Simulation summary

Calculations on the reaction O-SiMe3* + Hf(NEtMe)4 → O-Hf(NEtMe)3* + SiMe3(NEtMe) (inhibitor's displacement; following O-H* + SiMe3(NMe2) → O-SiMe3* + HNMe2; the grafted Si is bonded to one O of the surface) on α-cristobalite SiO2(101) with 4.9 single silanols per nm² (1.63 nm² cell) with rev-vdW-DF2//r2SCAN+rVV10 (remark: not checked against measurements; a higher saddle may lie on the way; includes a rearrangement after desorption) yield a ΔE‡_overall, largest rise from any state to a subsequent one, desorption step included of 2.41 eV. Calculations on the reaction O-H* + SnI4 → O-SnI3* + HI (first ligand exchange) on hydroxylated rutile-SnO$_{2}$(110) carrying 4.7 terminal OH nm⁻² and 4.7 bridging OH nm⁻² (slab model with a 1.29 nm² lateral cell) with RPBE//r2SCAN+rVV10 (remark: r2SCAN+rVV10 missed its lab check on barriers; a higher saddle may lie on the way; includes a rearrangement after desorption; no saddle was found; other bonds change too; sensitive to the slab's thickness) yield a ΔE‡_overall, largest rise from any state to a subsequent one, desorption step included of 1.80 eV. Calculations on outward migration of nitrogen at Ir(111) (weakest-bound N_ads of 6 per cell (10.3 atoms nm⁻²), starting 2.15–4.3 Å below the surface and ending in the first 2.15 Å below it, both at minimum-energy sites, coadsorbates staying on the surface) with rev-vdW-DF2 (remark: not checked against measurements) yield a ZPE-uncorrected overall barrier of 1.37 eV, a zero-point energy (ZPE) contribution to the activation barrier of -0.05 eV and a rate prefactor ν at 300 °C of 1.1e+13 s⁻¹. Calculations on the etch step *AlBr + *Br → AlBr2(g) (the Al is an adatom, and takes Br from the terrace) on RuAl(110) at a terrace Br density of 1.0 per nm² (periodic surface cell, 1.00 nm² in area) with r2SCAN+rVV10 (remark: not checked against measurements; a higher saddle may lie on the way; r2SCAN+rVV10's magnetism here may be an artefact; the open-shell product is less sure) yield a max_(i<j) (E$_{j}$ − E$_{i}$) along the reaction path, including desorption of 4.24 eV. Calculations on the reaction H(g) + H* → H2(g) (abstraction by a radical) at a surface Ga atom on hydrogen-terminated GaN(0001) surface (θ_H = 0.75 ML, cell area 1.05 nm²) with HSE06-D3(BJ)//r2SCAN+rVV10 (remark: r2SCAN+rVV10 missed its lab check on barriers; no saddle was found) yield a ΔE‡_overall, largest rise from any state to a subsequent one, desorption step included of 0.25 eV. Calculations on the reaction O-H* + O-Hf(NEtMe)3* → (O)2Hf(NEtMe)2* + HNEtMe (later ligand exchange; following O-H* + Hf(NEtMe)4 → O-Hf(NEtMe)3* + HNEtMe; the grafted Hf is bonded to two O and one OH of the surface) on non-crystalline HfO$_{2}$ with 6.7 surface OH per nm² (slab model with a 1.19 nm² lateral cell) with r2SCAN+rVV10 (remark: this method missed its lab check on barriers; one patch of a glass that a learned potential made; other bonds change too) yield a ΔE‡_overall, largest rise from any state to a subsequent one, desorption step included of 1.16 eV. Calculations on outward migration of hydrogen at Ru(0001) (6 H* per cell, areal density 10.5 nm⁻², weakest-binding H emerging from its minimum-energy site ≤ 2.15 Å deep to its minimum-energy surface site, other H* staying adsorbed) with RPBE on rescaled rev-vdW-DF2 geometries (remark: not checked against measurements; the saddle leads to a state with another adatom moved) yield a ZPE-uncorrected overall barrier of 0.06 eV. Calculations on the reaction PH3(g) + Cl* → PH2* + HCl(g) (exchange with a surface group; the two bonds swap partners) at a surface Si atom that is rebonded to a step on chlorine-passivated silicon (001) 2×1 surface having SB steps with rebonded edge atoms (slab model with a 4.73 nm² lateral cell) with r2SCAN+rVV10 (remark: not checked against measurements; a higher saddle may lie on the way; includes a rearrangement after desorption; the saddle covers only a later part of the step) yield a ΔE‡_overall, largest rise from any state to a subsequent one, desorption step included of 0.97 eV.